With r2SCAN, we obtain for a Ga atom (bonded to 4 O; 2.48 Å from the defect) at interstitial H (charge -1; as a hydroxyl; nearest metals Zn at 2.5 Å, Ga at 2.5 Å, Zn at 2.5 Å, Ga at 2.7 Å and Zn at 3.0 Å) in amorphous mixed oxide of indium, gallium and zinc in the atomic proportions 1:3:6 (remark: not checked against measurements; a learned potential made the glass; metals trap two of the electrons, and in HSE06 such forms are almost never as stable as charge +1; includes a lasting rearrangement of the glass; without the cell's charged background, about 0.2 eV higher per unit of positive charge; with the core hole its sign may differ) an initial-state Ga 1s binding-energy shift (relative to its element's mean in the defect-free film) of -0.29 eV and an initial-state Ga 1s binding-energy shift (relative to the same atom without the defect) of 0.18 eV.
Calculations on a Ga atom (bonded to 4 O; 3.77 Å from the defect) at interstitial H (charge -1; as a hydroxyl; nearest metals Ga at 2.4 Å, Ga at 2.6 Å, Zn at 2.7 Å, Ga at 3.0 Å and Ga at 3.2 Å) in amorphous Ga-Zn oxide (Ga:Zn = 5:1) with r2SCAN (remark: not checked against measurements; a learned potential made the glass; metals trap two of the electrons; includes a lasting rearrangement of the glass; without the cell's charged background, about 0.2 eV higher per unit of positive charge; with the core hole its sign may differ) yield an initial-state Ga 1s binding-energy shift (relative to its element's mean in the defect-free film) of -0.32 eV and an initial-state Ga 1s binding-energy shift (relative to the same atom without the defect) of 0.08 eV.
With r2SCAN, we obtain for a Ga atom (bonded to 5 O; 3.49 Å from the defect) at interstitial H (charge -1; as a hydroxyl; nearest metals Zn at 2.4 Å, Ga at 2.4 Å, Ga at 2.4 Å, Ga at 2.5 Å and Ga at 2.7 Å) in amorphous In-Ga-Zn oxide (In:Ga:Zn = 1:4:1) (remark: not checked against measurements; a learned potential made the glass; metals trap two of the electrons, and in HSE06 such forms are almost never as stable as charge +1; includes a lasting rearrangement of the glass; without the cell's charged background, about 0.2 eV higher per unit of positive charge; with the core hole its sign may differ) an initial-state Ga 1s binding-energy shift (relative to its element's mean in the defect-free film) of 0.06 eV and an initial-state Ga 1s binding-energy shift (relative to the same atom without the defect) of 0.00 eV.
Calculations on a Ga atom (with a share of the trapped electrons; neighbours O at 1.90, 1.92 and 1.93 Å; nearest metal Ga at 2.42 Å; 1.56 Å from the defect) at an O vacancy with one H 2.1 Å away (charge -1; as H on metal; the missing O was bonded to 3 Ga; the metals nearest to the vacant site are Ga at 1.4 Å, Ga at 1.6 Å, Ga at 2.2 Å, Ga at 3.2 Å and Ga at 3.6 Å) in amorphous Ga2O3 with r2SCAN (remark: not checked against measurements; a learned potential made the glass; metals trap two of the electrons; without the cell's charged background, about 0.2 eV higher per unit of positive charge; with the core hole its sign may differ) yield an initial-state Ga 1s binding-energy shift (relative to its element's mean in the defect-free film) of -0.05 eV and an initial-state Ga 1s binding-energy shift (relative to the same atom without the defect) of 0.06 eV.
Calculations on a Ga atom (bonded to 4 O; to 5 O without the defect; 2.53 Å from the defect) at an O vacancy with one H 4.3 Å away (charge -1; as H on metal; the missing O was bonded to 1 In and 2 Ga; the metals nearest to the vacant site are Ga at 1.6 Å, Ga at 1.7 Å, In at 1.8 Å, Ga at 2.7 Å and Ga at 4.2 Å) in amorphous In-Ga-O with In:Ga = 1:1 with r2SCAN (remark: not checked against measurements; a learned potential made the glass; metals trap two of the electrons, and in HSE06 such forms are almost never as stable as charge +1; without the cell's charged background, about 0.2 eV higher per unit of positive charge; with the core hole its sign may differ) yield an initial-state Ga 1s binding-energy shift (relative to its element's mean in the defect-free film) of 0.14 eV and an initial-state Ga 1s binding-energy shift (relative to the same atom without the defect) of 0.04 eV.
Calculations on a Ga atom (bonded to 4 O; 3.72 Å from the defect) at interstitial H (charge +1; as a hydroxyl; nearest metals Zn at 2.4 Å, Zn at 2.5 Å, Ga at 2.6 Å, Zn at 2.7 Å and Ga at 3.0 Å) in amorphous Ga-Zn-O with Ga:Zn = 2:1 with r2SCAN (remark: not checked against measurements; a learned potential made the glass; includes a lasting rearrangement of the glass; without the cell's charged background, about 0.2 eV higher per unit of positive charge; with the core hole its sign may differ) yield an initial-state Ga 1s binding-energy shift (relative to its element's mean in the defect-free film) of -0.28 eV and an initial-state Ga 1s binding-energy shift (relative to the same atom without the defect) of 0.13 eV.
With r2SCAN, we obtain for a Ga atom (bonded to 4 O; 3.62 Å from the defect) at an O vacancy (charge +2; the missing O was bonded to 3 Ga; nearest metals Ga at 2.0 Å, Ga at 2.0 Å, Ga at 2.3 Å, Ga at 2.8 Å and Ga at 3.0 Å) in amorphous In-Ga-O with In:Ga = 1:5 (remark: not checked against measurements; a learned potential made the glass; without the cell's charged background, about 0.2 eV higher per unit of positive charge; with the core hole its sign may differ) an initial-state Ga 1s binding-energy shift (relative to its element's mean in the defect-free film) of 0.13 eV and an initial-state Ga 1s binding-energy shift (relative to the same atom without the defect) of 0.06 eV.
Calculations on a Ga atom (bonded to 4 O; to 5 O without the defect; 2.42 Å from the defect) at interstitial H (charge -1; as a hydroxyl; nearest metals Ga at 2.4 Å, In at 2.5 Å, In at 2.7 Å, In at 2.7 Å and In at 2.8 Å) in amorphous In-Ga-O with In:Ga = 2:1 with r2SCAN (remark: not checked against measurements; a learned potential made the glass; metals trap two of the electrons, and in HSE06 such forms are almost never as stable as charge +1; without the cell's charged background, about 0.2 eV higher per unit of positive charge; with the core hole its sign may differ) yield an initial-state Ga 1s binding-energy shift (relative to its element's mean in the defect-free film) of 0.25 eV and an initial-state Ga 1s binding-energy shift (relative to the same atom without the defect) of 0.15 eV.
Calculations on a Ga atom (bonded to 4 O; 2.92 Å from the defect) at interstitial H (charge -1; as H on metal; nearest metals Ga at 1.6 Å, Ga at 2.9 Å, In at 3.0 Å, Zn at 3.5 Å and Ga at 3.5 Å) in amorphous mixed oxide of indium, gallium and zinc in the atomic proportions 3:2:1 with r2SCAN (remark: not checked against measurements; a learned potential made the glass; usually not the lowest form at this charge; without the cell's charged background, about 0.2 eV higher per unit of positive charge; with the core hole its sign may differ) yield an initial-state Ga 1s binding-energy shift (relative to its element's mean in the defect-free film) of -0.25 eV and an initial-state Ga 1s binding-energy shift (relative to the same atom without the defect) of 0.02 eV.
With r2SCAN, we obtain for a Ga atom (bonded to 4 O; to 5 O without the defect; 3.63 Å from the defect) at interstitial H (charge +1; as a hydroxyl; nearest metals Ga at 2.2 Å, Ga at 2.4 Å, Ga at 2.5 Å, In at 2.9 Å and Ga at 3.3 Å) in amorphous In-Ga oxide (In:Ga = 1:2) (remark: not checked against measurements; a learned potential made the glass; without the cell's charged background, about 0.2 eV higher per unit of positive charge; with the core hole its sign may differ) an initial-state Ga 1s binding-energy shift (relative to its element's mean in the defect-free film) of 0.29 eV and an initial-state Ga 1s binding-energy shift (relative to the same atom without the defect) of 0.11 eV.
Calculations on a Ga atom (bonded to 4 O; 3.77 Å from the defect) at interstitial H (charge -1; as H on metal; nearest metals In at 1.8 Å, In at 2.1 Å, Zn at 3.0 Å, In at 3.1 Å and In at 3.4 Å) in amorphous mixed oxide of indium, gallium and zinc in the atomic proportions 4:1:1 with r2SCAN (remark: not checked against measurements; a learned potential made the glass; usually not the lowest form at this charge; without the cell's charged background, about 0.2 eV higher per unit of positive charge; with the core hole its sign may differ) yield an initial-state Ga 1s binding-energy shift (relative to its element's mean in the defect-free film) of 0.20 eV and an initial-state Ga 1s binding-energy shift (relative to the same atom without the defect) of -0.01 eV.
Calculations on a Ga atom (bonded to 5 O; 2.79 Å from the defect) at interstitial H (charge -1; as a hydroxyl; nearest metals Ga at 2.4 Å, Ga at 2.7 Å, Ga at 2.7 Å, In at 2.7 Å and In at 2.8 Å) in amorphous mixed oxide of indium, gallium and zinc in the atomic proportions 1:3:2 with r2SCAN (remark: not checked against measurements; a learned potential made the glass; metals trap two of the electrons, and in HSE06 such forms are almost never as stable as charge +1; without the cell's charged background, about 0.2 eV higher per unit of positive charge; with the core hole its sign may differ) yield an initial-state Ga 1s binding-energy shift (relative to its element's mean in the defect-free film) of 0.14 eV and an initial-state Ga 1s binding-energy shift (relative to the same atom without the defect) of 0.07 eV.
With r2SCAN, we obtain for a Ga atom (bonded to 4 O; 3.62 Å from the defect) at an O vacancy (charge 0; the missing O was bonded to 2 In, 1 Ga and 1 Zn; nearest metals Zn at 1.6 Å, Ga at 1.7 Å, In at 2.4 Å, In at 2.6 Å and In at 3.5 Å) in amorphous mixed oxide of indium, gallium and zinc in the atomic proportions 2:3:1 (remark: not checked against measurements; a learned potential made the glass; with the core hole its sign may differ) an initial-state Ga 1s binding-energy shift (relative to its element's mean in the defect-free film) of -0.32 eV and an initial-state Ga 1s binding-energy shift (relative to the same atom without the defect) of -0.05 eV.
Calculations on a Ga atom (bonded to 4 O; to 5 O without the defect; 4.00 Å from the defect) at an O vacancy holding one H (charge -1; as H on metal; the missing O was bonded to 2 Ga and 1 Zn; nearest metals Ga at 1.4 Å, Ga at 2.1 Å, Zn at 2.6 Å, Ga at 2.9 Å and Ga at 3.1 Å) in amorphous In-Ga-Zn oxide (In:Ga:Zn = 1:2:1) with r2SCAN (remark: not checked against measurements; a learned potential made the glass; it may ionize in a larger cell; metals trap two of the electrons, and in HSE06 such forms are almost never as stable as charge +1; without the cell's charged background, about 0.2 eV higher per unit of positive charge; with the core hole its sign may differ) yield an initial-state Ga 1s binding-energy shift (relative to its element's mean in the defect-free film) of -0.07 eV and an initial-state Ga 1s binding-energy shift (relative to the same atom without the defect) of -0.10 eV.
With r2SCAN, we obtain for a Ga atom (bonded to 4 O; 3.56 Å from the defect) at an O vacancy holding two H (charge +2; as one H on metal and a hydroxyl; the missing O was bonded to 2 Ga and 1 Zn; nearest metals Ga at 1.9 Å, Ga at 1.9 Å, Ga at 3.5 Å, Zn at 3.8 Å and Ga at 3.8 Å) in amorphous Ga-Zn oxide (Ga:Zn = 1:1) (remark: not checked against measurements; a learned potential made the glass; includes a lasting rearrangement of the glass; without the cell's charged background, about 0.2 eV higher per unit of positive charge; with the core hole its sign may differ) an initial-state Ga 1s binding-energy shift (relative to its element's mean in the defect-free film) of 0.20 eV and an initial-state Ga 1s binding-energy shift (relative to the same atom without the defect) of 0.08 eV.